Computed values

NH₂/NH-terminated β-Si₃N₄(0001) (6.0 NH₂/nm², 6.0 NH/nm²), etch step (*N)2(*NH)GeF + HF(g) + H2O(g) → (*N)2GeF2···*NH2 + H2O(g) (HF adding across the Ge-N back bond (to *NH), with H2O as the proton's relay; Ge in place of the reacting Si atom), cell area 1.50 nm²; HSE06-D3(BJ)//r²SCAN+rVV10 (remark: not checked against measurements; a proton is already shared or passed in the adsorbed state); co-adsorption energy of both molecules before reaction (negative if bound): -1.21 eV
GaP, manganese dopant on a gallium site, charge 0, spin 2, about C3v symmetry, nucleus: Ga with 4 P at 2.33 to 2.36 Å, 3.9 Å from the atom with the most spin, mean of 6 alike; r²SCAN on HSE06 geometries; net spin on the atom (in its Voronoi cell): 0.015 electrons
amorphous SiO₂ capacitor with TaN(001) electrodes and 4.0 excess O atoms per nm², Ta atom (bonded to 5 N at 2.18 to 2.34 Å; 1.9 Å from the defect's centre; 4.4 Å into the electrode from the electrode's other outer plane) at an N vacancy (4.4 Å into the electrode from the electrode's outer plane) in a stack; r²SCAN ΔSCF (remark: atoms' shifts narrowly missed their lab check; one small model of the interface); core-level Ta 4f binding-energy shift (relative to the same atom without the defect): -0.70 eV
orthorhombic Hf0.5Zr0.5O2(100) on amorphous Al2O3, Al atom (bonded to 6 O at 1.86 to 2.06 Å; bonded to the added O; 2.4 Å into the amorphous Al2O3 from the interface) at interstitial O (charge -2; 3.4 Å into the amorphous Al2O3 from the interface) in a stack; HSE06 (remark: one small model of the interface; the alloy is an ordered stand-in; includes a wider rearrangement of the stack; a lower structure may be missing); intrinsic-atomic-orbital (IAO) charge of Al (ground state): 1.28 e
3C-SiC (space group F-43m), Fe on Si's site, 3C polytype, charge 0, spin 2, about C3v symmetry, nucleus: Si with 4 C at 1.88 to 1.89 Å, 3.07 Å from the atom with the most spin, mean of 3 alike; PBEsol on HSE06 geometries (remark: may be spin-contaminated; the isotropic part lacks core polarization); isotropic ²⁹Si hyperfine coupling a: -4.97 MHz; axial ²⁹Si hyperfine coupling b (A∥ = a + 2b): -0.66 MHz
amorphous InGaZnO4 (cooled at 3 K/ps), O atom (bonded to 2 In and 1 Zn at 1.94 to 2.11 Å), defect-free, quenched sample 6; r2SCAN (remark: such values missed their lab check; a learned potential made the glass); quadrupole coupling C_Q of ¹⁷O: 5.46 MHz; field-gradient asymmetry η: 0.58
tetragonal ordered Ga₀.₅Al₀.₅Sb (space group P4̄m2), sodium dopant on an aluminum site, ordered alloy; HSE06 (remark: a further charge may be stable); highest stable charge: 0.00 e; lowest stable charge: -2 e
amorphous GaZnO_x (Ga/Zn = 2/1), O atom (bonded to 2 Ga and 1 Zn; 3.64 Å from the defect) at an O vacancy (charge +2; the missing O was bonded to 2 Ga and 1 Zn; nearest metals Ga at 2.0 Å, Ga at 2.4 Å, Zn at 2.9 Å, Ga at 3.0 Å and Zn at 3.7 Å); r2SCAN (remark: not checked against measurements; a learned potential made the glass; includes a lasting rearrangement of the glass; without the cell's charged background, about 0.2 eV higher per unit of positive charge; with the core hole its sign may differ); initial-state O 1s binding-energy shift (relative to its element's mean in the defect-free film): -0.09 eV; initial-state O 1s binding-energy shift (relative to the same atom without the defect): -0.21 eV
fcc Rh Σ9 (221)[11̄0] symmetrical tilt grain boundary containing Mg, number of solute atoms per unit GB area = 1.15 nm⁻²; r2SCAN (remark: this method missed its lab check); segregation energy from its most stable site in bulk Rh (negative if bound) (most stable site): -0.18 eV
Na₂Si₂O₅ with an amorphous structure, one Ar atom, at the minimum-energy site of one simulation cell, centre 3.01 Å from the closest atom of the guest-free glass, closest contact Ar···Na = 3.04 Å; rev-vdW-DF2 on r²SCAN+rVV10 geometries (remark: not checked against measurements; a learned potential made the glass); solution energy (from the free gas, negative if bound): -0.16 eV
neutral complex [Zr(C₅H₇O₂)₂(OH)₂] in water, octahedral, singlet, ligand bound by 4 carbonyl O; ligand, in any protonation state: acetylacetonate; ωB97M-V/SMD//B3LYP-D4 with 12 explicit outer waters; total intrinsic atomic orbital charge on the outer waters: -0.19 e
amorphous InZnO_x (In/Zn = 5/1), O atom (bonded to 3 In; 3.42 Å from the defect) at interstitial H (charge -1; as a hydroxyl; nearest metals In at 2.6 Å, In at 2.6 Å, In at 2.7 Å, Zn at 2.9 Å and In at 2.9 Å); r2SCAN (remark: such values missed their lab check; a learned potential made the glass; it may ionize in a larger cell; metals trap two of the electrons, and in HSE06 such forms are almost never as stable as charge +1; includes a lasting rearrangement of the glass); quadrupole coupling C_Q of ¹⁷O: 3.63 MHz; field-gradient asymmetry η: 0.57